Computed values

[hybrid DFT (HSE06)] Mg₂HgZnS₄(100) (I4̄2m), 14.2 Å film: surface energy = 0.93 J/m2
[DFT (r2SCAN)] IrCo2 (C2/m), (001) surface, 11.6 Å film (remark: doubtful: it includes the strain energy of another functional's geometry): surface energy = 2.34 J/m2
[PET-MAD-S 1.6 (machine-learned potential)] K₃F₂Br(010) (Immm), 13.1 Å film: surface energy = 0.24 J/m2
[DFT (LDA)] NbPdSi(101̄0) (P6̄2m), 14.8 Å film (remark: doubtful: it includes the strain energy of another functional's geometry): surface energy = 2.43 J/m2
[MS-PBEl] PdAu₂(112̄0) (R3̄m), 8.5 Å film (remark: doubtful: it includes the strain energy of another functional's geometry): surface energy = 1.25 J/m2
[MS1] Nb₂Ru(101̄0) (P3̄m1), 3.9 Å film (remark: doubtful: it includes the strain energy of another functional's geometry): surface energy = 2.71 J/m2
[HISS] Ni₃P (trinickel phosphide) (Cmcm), (001) surface plane, 9.9 Å film (remark: doubtful: it includes the strain energy of another functional's geometry): surface energy = 2.05 J/m2
[r2SCAN+rVV10] HfNiAuAl(101̄0) (P3̄m1), 11.0 Å film: surface energy = 2.54 J/m2
[PET-OMAD-S (machine-learned potential)] MgSc3In2 (P-3m1), (10-10) surface, 8.6 Å film: surface energy = 1.20 J/m2
[MACE-MPA-0 (machine-learned potential)] Ba2CaRuO6 (Fm-3m), (110) surface, 5.9 Å film (remark: not the ground state): surface energy = 0.88 J/m2
[DFT (LDA)] CaYCu₂Ga₄(110) (Amm2), 8.9 Å film (remark: doubtful: it includes the strain energy of another functional's geometry): surface energy = 1.58 J/m2
[Stillinger-Weber (force field)] Cd₂Zn₃Se₅(112̄0) (R3m), 8.2 Å film: surface energy = 0.85 J/m2
[DFT-PBEsol] Sc₃AsSe₂(010) (C2/m), 17.2 Å film: surface energy = 1.27 J/m2
[r2SCAN+rVV10] Ni3AgSn3 (Cm), (010) surface, 8.2 Å film (remark: doubtful: it includes the strain energy of another functional's geometry): surface energy = 1.30 J/m2
[r2SCAN+SOC] SrIn2I4 (C2/m), (100) surface, 6.1 Å film: surface energy = 0.05 J/m2
[DFT (r2SCAN)] V₃Mo₃Sb₂(101̄0) (R32), 4.1 Å film: surface energy = 1.81 J/m2
[DFT (LDA)] MnPdGa2 (P4/mmm), (110) surface, 5.9 Å film (remark: doubtful: it includes the strain energy of another functional's geometry): surface energy = 1.79 J/m2
[HISS] MgNbCo₂(110) (Fm3̄m), 10.6 Å film (remark: doubtful: it includes the strain energy of another functional's geometry): surface energy = 1.77 J/m2
[DFT-PBEsol] IrCuB(100) (Fdd2), 8.6 Å film: surface energy = 2.29 J/m2
[hybrid DFT (HSE06)] Zr₄NbC₄(001) (I4/m), 9.3 Å film (remark: doubtful: it includes the strain energy of another functional's geometry): surface energy = 1.71 J/m2
[DFT-PBEsol] RuRhCoAl(112̄0) (P3m1), 6.8 Å film: surface energy = 2.54 J/m2
[MACE-MPA-0 (machine-learned potential)] Pd₇Au₅(100) (C2/m), 12.8 Å film: surface energy = 1.20 J/m2
[DFT-PBEsol] Ca₂V₂O₇ (calcium pyrovanadate) (C2/m), (110) surface plane, 11.2 Å film: surface energy = 0.54 J/m2
[PET-MAD-S 1.6 (machine-learned potential)] LaGa₆(101) (P4/nbm), 4.7 Å film (remark: doubtful): surface energy = 0.77 J/m2
[DFT-PBEsol] Mn₂AlSi(110) (P4/mmm), 8.1 Å film: surface energy = 1.92 J/m2
[HSEsol] InSnBi(100) (I4mm), 3.6 Å film (remark: doubtful: it includes the strain energy of another functional's geometry): surface energy = 0.44 J/m2
[vdW-DF-cx] VW₂(001) (I4/mmm), 18.5 Å film (remark: doubtful: it includes the strain energy of another functional's geometry): surface energy = 4.72 J/m2
[hybrid DFT (HSE06)] Pd2CuAl (I4/mmm), (100) surface, 12.0 Å film (remark: doubtful: it includes the strain energy of another functional's geometry): surface energy = 1.56 J/m2
[DFT (r2SCAN)] V₃PtN(100) (C2/m), 17.6 Å film: surface energy = 2.66 J/m2
[DFT (r2SCAN)] Ba₂Y₂O₅(010) (C2/m), 8.5 Å film: surface energy = 0.82 J/m2
[PET-MAD-S 1.6 (machine-learned potential)] Cd₅SSe₂Te₂(010) (Cm), 4.4 Å film: surface energy = 0.27 J/m2
[DFT (r2SCAN)] Mn2Hg5 (P4/mbm), (100) surface, 4.9 Å film: surface energy = 0.54 J/m2